Simulation summary

| Compound | Method | Result |
|---|---|---|
| R3̄m Ba₃Nb₂O₈(011̄2) covered by Pnma LaInO₃(001) | r²SCAN+rVV10 | work of separation per unit area 1.24 J/m2; shortest distance across the interface 2.43 Å; interface dipole barrier 0.397 eV |
| R3̄c AlF₃(0001) covered by P6₃/mmc Ta₄AlC₃(0001) | r²SCAN+rVV10 | shortest distance across the interface 1.78 Å; interface dipole barrier -2.14 eV |